Calculated properties

## SrCaAuZn (Amm2, no. 38)
r²SCAN+SOC results
density of states within about 0.2 eV of the Fermi energy: 0.612 states/eV per atom
Fermi velocity averaged over the Fermi surface: 4.392 10⁵ m/s

## Hf2ZrRh (P4/mmm, no. 123), under uniaxial strain of -1.6% in the [110] direction
optB88-vdW results
density of states within about 0.2 eV of the Fermi energy: 0.927 states/eV per atom
Fermi velocity averaged over the Fermi surface: 3.498 10⁵ m/s
E_strained − E_unstrained: 1.949 meV/atom
tension-positive uniaxial stress: -1.957 GPa

## beta1-Cu3Al (Fm-3m), +1% uniaxial strain along [001]
HSE06 results
density of states within about 0.2 eV of the Fermi energy: 0.221 states/eV per atom
Fermi velocity averaged over the Fermi surface: 14.37 10⁵ m/s

## ZrNbAs (I4/mmm, no. 139), biaxially strained by -1.6% in the (001) plane
PBEsol results
density of states within about 0.2 eV of the Fermi energy: 0.532 states/eV per atom
average in-plane stress (tensile positive): -4.698 GPa

## MoPt2Al (P4/mmm, no. 123)
HSE06 results
density of states within about 0.2 eV of the Fermi energy: 0.573 states/eV per atom
Fermi velocity averaged over the Fermi surface: 5.080 10⁵ m/s
G_H: 103.4 GPa
Young's modulus E in the Hill approximation: 273.4 GPa
elastic tensor component C11: 491.2 GPa
elastic tensor component C12: 59.66 GPa

## MoRu2Ni (P4/mmm, no. 123)
SOGGA results
density of states within about 0.2 eV of the Fermi energy: 0.670 states/eV per atom
Fermi velocity averaged over the Fermi surface: 4.543 10⁵ m/s

## Mg3Lu (Fm-3m, no. 225)
SOGGA results
density of states within about 0.2 eV of the Fermi energy: 0.450 states/eV per atom
Fermi velocity averaged over the Fermi surface: 7.404 10⁵ m/s

## TiIrRuSn (I-4m2)
PBEsol results
density of states within about 0.2 eV of the Fermi energy: 0.311 states/eV per atom
Fermi velocity averaged over the Fermi surface: 5.951 10⁵ m/s
G_H: 98.20 GPa
Young's modulus E in the Hill approximation: 258.1 GPa
elastic tensor component C11: 327.7 GPa
elastic tensor component C12: 182.8 GPa